Computed values

- conversion of adsorbed CHCHCHCHCH and adsorbed oxygen into adsorbed CHCHCHCHC and adsorbed OH on Ru(0001): harmonic transition-state theory on optB88-vdW//rev-vdW-DF2 (remark: the same calculation in rev-vdW-DF2 missed its lab check on barriers) log10 of the forward rate constant in s⁻¹ at 200 °C, per site at unit coverages -0.7, log10 of the forward rate constant in s⁻¹ at 300 °C, per site at unit coverages 1.8, log10 of the forward rate constant in s⁻¹ at 400 °C, per site at unit coverages 3.5, log10(k_rev/s⁻¹) at 300 °C, per site at unit coverages 3.5
- am-InGaZnO4, Zn atom (bonded to 6 O; 3.34 Å from the defect) at an O vacancy (charge +2; the missing O was bonded to 2 In and 2 Ga; nearest metals Ga at 2.2 Å, In at 2.3 Å, Ga at 2.3 Å, In at 2.7 Å and Zn at 3.0 Å): HSE06 on r2SCAN geometries (remark: such values missed their lab check; a learned potential made the glass; includes a lasting rearrangement of the glass) ⁶⁷Zn NQCC (C_Q) -12.8 MHz
- H_O defect, a single H in place of O, in a-Ga2O3, 23 sampled sites that can trap electrons, Fermi level at the conduction band minimum: HSE06 (relaxed in HSE06) (remark: a learned potential made the glass; not checked against measurements) percentage of sites whose stable charge state is +1 52 %, percentage of sites whose stable charge state is -1 48 %
- GaAs, Ti_Ga, charge +1, no free-carrier scattering: PBEsol (partly with r2SCAN force constants) + T-matrix and Boltzmann transport (remark: the same calculation in r2SCAN missed its lab check on dopants that give free carriers; the defect's scattering is probably a little low; from a small supercell, whose images affect the defect strongly) critical defect concentration for a 10% drop in κL at room temperature 1.2e+19 cm^-3, critical defect concentration for a 50% drop in κL at room temperature 1.9e+20 cm^-3
- CH4 adsorbed on low-cristobalite SiO2(101) with a surface F density of 4.9 nm⁻², coverage 0.61 per nm², intact: RPBE-D3//r2SCAN+rVV10 (remark: not checked against measurements) E_ads (negative for stable adsorption) -0.16 eV
- cyclo[CH(SiI)CHCHCHCH] adsorbed on Ni-terminated δ-Ni2Si(100) (axes b < a < c): rev-vdW-DF2 d_max(C-C) within the adsorbate 1.52 Å
- otherwise clean Si(001)-(2×1) surface, reaction SiHCl* → Si* + HCl(g) (elimination from an adsorbed fragment; the group's Cl leaves with one of its own H atoms) bridging neighbouring atoms of two dimers in one row (Si and Si), 2.36 nm² cell: r2SCAN+rVV10 (remark: not checked against measurements; a state with two lone dangling bonds may have a lower, spin-polarized form) reaction energy ΔEr to the isolated products 2.11 eV
- cubic TiSrO3, Mo_Sr: HSE06 hybrid DFT (remark: this charge state isn't settled) minimum Mo–O interatomic distance in charge state +4 1.68 Å, Mo off-site displacement, q = +4 0.77 Å, minimum Mo–O interatomic distance in charge state +3 1.69 Å, Mo off-site displacement, q = +3 0.70 Å, minimum Mo–O interatomic distance in charge state +2 1.95 Å, Mo off-site displacement, q = +2 0.92 Å
- dissociation of adsorbed SiCl4 into adsorbed SiCl3 and Cl on Mo(321): RPBE//rev-vdW-DF2 (remark: further bonds break past the saddle; the reactant is unbound in this method, so this means little) reaction barrier measured from the adsorbed reactant 0.13 eV
- single Mo-for-Si substitution in the terminating Si plane of TaSi2(10-12), Mo relaxes off the site: rev-vdW-DF2 height h of Mo above the top atoms of the bare surface 0.20 Å, Mo displacement from the ideal lattice site 0.89 Å, minimum Mo–Si interatomic distance 2.44 Å, minimum Mo–Ta interatomic distance 2.53 Å, Bader charge on Mo -0.13 e, largest host-lattice atomic displacement u_max 0.24 Å
- the gas-phase dissociation ZnMe(OMe) → ZnMe + OCH3: PBE0-D3(BJ)//ωB97X-D3(BJ) (remark: not checked against measurements) D_0 3.50 eV
- GaN(11-20) clean surface, reaction In (adatom) + Ga (top layer) → In (top layer) + Ga (adatom) (incorporation of an adatom), 1.14 nm² cell: r2SCAN+rVV10 (remark: not checked against measurements; includes a rearrangement of the surface) ΔE of incorporation (negative = energetically favorable) 1.09 eV
- gaseous WH2Cl, name: chlorodihydridotungsten: ωB97M-V without VV10//ωB97X-D3(BJ) (remark: not checked against measurements) average static electronic dipole polarizability 9.20 Å3
- hydroxylated α-Al2O3(0001), with 15.3 bridging OH per nm², band of the bend of OH bonded to two Al and Mo (mixed with the bend of OH bonded to two Al; the 4th highest in wavenumber of 4 such; one mode per cell) at the reacting site after the step O-H* + MoOCl4 → O-MoOCl3* + HCl, 1.4 nm² cell: r2SCAN+rVV10 (remark: not checked against measurements; the product may have lower forms; less sure, as it couples to atoms that were held) IR band intensity per simulation cell (electric field along the surface normal) 46 km/mol
- the reaction CHC* + O* → C2* + OH* on Cu(111): harmonic transition-state theory on RPBE//rev-vdW-DF2 log10 of the forward rate constant in s⁻¹ at 200 °C, per site at unit coverages 5.1, log10 of the forward rate constant in s⁻¹ at 300 °C, per site at unit coverages 6.5, log10 of the forward rate constant in s⁻¹ at 400 °C, per site at unit coverages 7.6, log10(k_rev/s⁻¹) at 300 °C, per site at unit coverages 6.9
- B-Ta2O5 in C2/c, F_i: r2SCAN meta-GGA (remark: the guest may have taken a host atom's site) minimum F–Ta interatomic distance in charge state +3 1.97 Å, minimum F–Ta interatomic distance in charge state +2 1.97 Å, minimum F–Ta interatomic distance in charge state +1 1.98 Å
- polar o-HfO2 (101) (bulk Pmn2_1, free-standing slab, 6 cation layers), indexed on a 3.4 × 5.1 × 3.8 Å cell, with 1 × (F⁻ added on the positive face and O replaced by F on the negative face) per 26 Å² cell: HSE06 on r2SCAN+rVV10 geometries (remark: this method missed its lab check; it may have no barrier to the lower form; only metastable; the k-mesh can miss a band edge) ionization energy (IE) from the bulk VBM at the face with positive polarization charge 8.00 eV, ionization energy from the bulk VBM at the negative polar surface 7.91 eV
- am-In2O3, O atom (bonded to 3 In; 3.82 Å from the defect) at an O vacancy (charge +2; the missing O was bonded to 4 In; nearest metals In at 2.5 Å, In at 2.6 Å, In at 2.6 Å, In at 2.8 Å and In at 3.3 Å): r2SCAN meta-GGA (remark: such values missed their lab check; a learned potential made the glass) ¹⁷O quadrupole coupling C_Q (eQV_zz/h) -2.07 MHz, quadrupolar asymmetry parameter ηQ 0.47
- amorphous indium-zinc oxide (2:1 In:Zn), O atom (neighbours In at 2.12 Å (which has 5 O), In at 2.18 Å (6 O), In at 2.22 Å (5 O), In at 2.23 Å (6 O); 2.38 Å from the defect) at an O vacancy (charge +2; the missing O was bonded to 3 In and 1 Zn; nearest metals Zn at 1.9 Å, In at 2.1 Å, In at 2.4 Å, In at 2.9 Å and In at 3.3 Å): r2SCAN ΔSCF (remark: not checked against measurements; a learned potential made the glass; includes a lasting rearrangement of the glass; without the cell's charged background, about 0.2 eV higher per unit of positive charge) O 1s core-level binding energy shift relative to the O average in the defect-free film 0.34 eV
- Ir(211) with adsorbed CH2C(O)CCO: rev-vdW-DF2 net adsorbate charge (Bader partitioning of the electron density) -0.73 e, change in work function due to adsorption of one adsorbate per 1.09 nm² 0.04 eV, ω_max of the adsorbate (harmonic) 3103 cm-1
- two-atom system of uncharged Ar and Tl in free space, lowest electronic state found, positive if the Tl end is positive: scalar-relativistic r2SCAN dipole moment at R = 2.2 Å -2.74 D, dipole moment at R = 2.4 Å -2.09 D, dipole moment at R = 2.6 Å -1.54 D, dipole moment at R = 2.8 Å -1.11 D, dipole moment at R = 3 Å -0.79 D, dipole moment at R = 3.25 Å -0.51 D
- thermal ALD of NbSi2 on Si-terminated NbSi2(10-12) from NbCl5, then SiH3N(CH3)2, doses: 10 Pa for 2 s then 100 Pa for 10 s, with 5 s purges: a mean-field microkinetic model on rev-vdW-DF2 (worse than guessing on published processes) (remark: this model missed its lab check; some by-products' volatility is assumed; saturation is unsure, as dense layers rebuild the surface; etching, with solid C favoured; that may be false, as this functional puts deposition too far uphill; the amount may depend on the film's assumed reach) net Nb deposition per ALD cycle at 300 °C -5.0 atoms/nm², net Si deposition per ALD cycle at 300 °C -10 atoms/nm², net Nb deposition per ALD cycle at 400 °C -5.0 atoms/nm², net Si deposition per ALD cycle at 400 °C -10 atoms/nm²
- amorphous In-Zn oxide (In:Zn = 1:3), O atom (neighbours Zn at 1.94 Å (which has 5 O), Zn at 1.99 Å (4 O), Zn at 2.00 Å (4 O), Zn at 2.01 Å (4 O)), defect-free, quenched sample 3, 1 eV broadening, energy scale calibrated to ZnO's measured peak: r2SCAN with a full core hole (remark: not checked against measurements; a learned potential made the glass) peak absorption cross section at the oxygen K edge (1st peak out of 3) 1.20 Mb, X-ray absorption cross-section σ at the 2nd of 3 O K-edge peaks 1.19 Mb, O K-edge absorption cross section at the 3rd of 3 peaks 0.44 Mb
- gas-phase ion-pair formation e⁻ + YHEt2 → YEt2⁺ + H⁻ + e⁻: CCSD(T)//ωB97X-D3(BJ) (remark: not checked against measurements) thermochemical reaction threshold ΔE(0 K) 7.58 eV